Formula; Space group; System; Method; net atomic charge of Ni from Bader analysis, defect charge state +2 [e]; net atomic charge of Ni from Bader analysis, defect charge state +1 [e]; net atomic charge of Ni from Bader analysis, defect charge state 0 [e]; net atomic charge of Ni from Bader analysis, defect charge state -2 [e]
monoclinic As2Se3; P21/c; interstitial Ni; r²SCAN+rVV10; 0.70; 0.49; 0.20; 0.15